## SnTiS4 (P2/m, no. 10), 2D slab, 2-layer
DFT-LDA results
remark: doubtful
DOS within ~0.2 eV of EF: 0.210 states/eV per atom